| Compound | Symmetry | Theory | Volume per atom [Å3/atom] |
|---|---|---|---|
| monoclinic Zr3ScC3 | P2/m, monoclinic | r2SCAN+rVV10 | 15 |
| Ir3Al3Ge4 | Im-3m | r²SCAN | 16 |